According to SG4, Sc2S2Se (space group R-3m, no. 166) has a computed E_g (direct) of 2.147 eV.
At the DFT (PBEsol) level, FeCo4Ge3 (space group P4/mmm, no. 123) shows a bulk modulus B_0 of 180 GPa.